{"formula": "amorphous InGaZnO4 of low density (4.75 g/cm³)", "case": "In atom (bonded to 5 O; 2.76 Å from the defect) at interstitial H (charge -1; as a hydroxyl; nearest metals In at 2.5 Å, Zn at 2.6 Å, In at 2.8 Å, Zn at 2.8 Å and Zn at 2.8 Å)", "xc": "r2SCAN", "remark": "not checked against measurements; a learned potential made the glass; metals trap two of the electrons, and in HSE06 such forms are almost never as stable as charge +1; includes a lasting rearrangement of the glass; without the cell's charged background, about 0.2 eV higher per unit of positive charge; with the core hole its sign may differ", "initial-state In 1s binding-energy shift (relative to its element's mean in the defect-free film) [eV]": 0.79, "initial-state In 1s binding-energy shift (relative to the same atom without the defect) [eV]": 0.28}